zinc-blende AlAs [F-43m], interstitial B
functional: r²SCAN
r_min(B–As), charge state q = +1: 1.85 angstrom
r_min(B–Al), charge state q = 0: 2.17 angstrom
r_min(B–Al), charge state q = -1: 2.05 angstrom